Calculated properties

According to DFT-r2SCAN, tetragonal AlIrO4 (I4_1md) (at a pressure of 10 GPa) (remark: doubtful: two programs disagree under PBEsol) has a reflectance at 589 nm of 25.24 %, a k at 589 nm of 1.208, a RI at 193 nm of 2.255 and a k at 193 nm of 0.877.
According to DFT-PBEsol, monoclinic BaCa3O12 (C2) has a reflectance at 589 nm of 10.60 %, a RI at 589 nm of 1.965, a k at 589 nm of 0.000, a RI at 193 nm of 2.179 and a k at 193 nm of 0.538.
At the DFT-PBEsol level, cubic GaLiPtTi (P-43m) shows a reflectance at 589 nm of 52.54 %, a RI at 589 nm of 3.907, a k at 589 nm of 2.975, a RI at 193 nm of 1.347 and a k at 193 nm of 2.288.
According to DFT-PBEsol, tetragonal MoSi2Ti5 (P-4m2) has a reflectance at 589 nm of 55.89 %, a RI at 589 nm of 2.811, a k at 589 nm of 3.312, a RI at 193 nm of 1.794 and a k at 193 nm of 2.193.
At the DFT-r2SCAN level, W2Si (P-31m) (+2% biaxial strain in the (0001) plane) shows a reflectance at 589 nm of 50.60 %, a RI at 589 nm of 4.453, a RI at 193 nm of 1.635 and a k at 193 nm of 2.751.
According to HSE06+BSE, orthorhombic Na2O (Pnma) has a reflectance at 589 nm of 12.20 % and a RI at 589 nm of 2.074.
According to DFT-r2SCAN, orthorhombic AsTa (Pnma) has a reflectance at 589 nm of 46.73 %, a RI at 589 nm of 3.624, a RI at 193 nm of 2.298 and a k at 193 nm of 2.521.
At the DFT-r2SCAN level, Mn4GaC2As (P-6m2) (at 1.5 GPa) shows a reflectance at 589 nm of 52.75 %, a RI at 589 nm of 3.585, a k at 589 nm of 3.054, a RI at 193 nm of 1.518 and a k at 193 nm of 2.580.
According to rev-vdW-DF2, orthorhombic MgPbSe2 (Pmmn) has a reflectance at 589 nm of 43.84 %, a RI at 589 nm of 4.383, a RI at 193 nm of 1.497 and a k at 193 nm of 1.629.
According to DFT-r2SCAN, BaNiS2O8 (R-3) (on the lattice of BaNiSe2O8) has a reflectance at 589 nm of 7.299 %, a RI at 589 nm of 1.740, a k at 589 nm of 0.000, a RI at 193 nm of 1.853 and a k at 193 nm of 0.072.
At the DFT-PBEsol level, NiAs-type ScTe (-1.5% (10-10) biaxial strain) shows a reflectance at 589 nm of 28.86 %, a RI at 589 nm of 2.194, a k at 589 nm of 1.461, a RI at 193 nm of 1.734 and a k at 193 nm of 2.299.
At the DFT-PBEsol level, Ba3Mg3CdAu4 (Cm) shows a reflectance at 589 nm of 64.70 %, a RI at 589 nm of 1.689, a k at 589 nm of 3.451, a RI at 193 nm of 0.797 and a k at 193 nm of 1.358.